DFT-r2SCAN gives Al2 N1 P1 [Pmn21] a length of lattice vector a of 3.425 Å, a b lattice parameter of 6.170 Å, a lattice parameter c of 5.534 Å, a density of 2.810 g/cc, an average nearest-neighbor distance ⟨dNN⟩ of 2.016 Å and a shortest center-to-vertex distance in the Al coordination polyhedron of 1.910 Å.
DFT-r2SCAN predicts that LiMgSeCl [R3m] has a length of lattice vector a of 4.127 Å, a lattice parameter c of 19.59 Å, a density of 2.511 g/cc and an average nearest-neighbor distance ⟨dNN⟩ of 2.480 Å.
DFT-r2SCAN predicts that As2 Cu1 O2 Y2 Zn1 [P-4m2] has a length of lattice vector a of 3.864 Å, a lattice parameter c of 9.002 Å, a density of 6.038 g/cc and an average nearest-neighbor distance ⟨dNN⟩ of 2.364 Å.
DFT-r2SCAN predicts that ordered Cs0.25Rb0.25K0.5CdAs [C2/m] has a length of lattice vector a of 22.64 Å, a b lattice parameter of 4.555 Å, a lattice parameter c of 7.882 Å, a density of 4.555 g/cc, an average nearest-neighbor distance ⟨dNN⟩ of 2.986 Å and a lattice angle β of the conventional cell of 110.3 deg.
DFT-PBEsol gives Ga2 Y1 Zn2 [I4/mmm] a length of lattice vector a of 4.067 Å, a lattice parameter c of 10.62 Å, a density of 6.786 g/cc and an average nearest-neighbor distance ⟨dNN⟩ of 2.565 Å.
DFT-r2SCAN predicts that ordered Cd0.25Hg0.75Te [R3m] has a length of lattice vector a of 4.649 Å, a lattice parameter c of 45.46 Å, a density of 7.170 g/cc, an average nearest-neighbor distance ⟨dNN⟩ of 2.843 Å, a shortest center-to-vertex distance in the Cd coordination polyhedron of 2.840 Å and a maximum distance from Cd to its first-shell neighbors of 2.842 Å.
DFT-HSE06 predicts that Ag2 Li1 Nb1 Se4 [P-42m] has a length of lattice vector a of 6.189 Å, a lattice parameter c of 6.404 Å, a density of 4.275 g/cc, an average nearest-neighbor distance ⟨dNN⟩ of 2.508 Å and a mean interatomic distance between selenium and its 4 nearest neighbouring atoms of 2.582 Å.
DFT-PBEsol predicts that Nb1 Ru3 Si2 [P4/mmm] has a length of lattice vector a of 2.908 Å, a lattice parameter c of 9.446 Å, a density of 9.400 g/cc, an average nearest-neighbor distance ⟨dNN⟩ of 2.532 Å and a mean interatomic distance between niobium and its 12 nearest neighbouring atoms of 2.818 Å.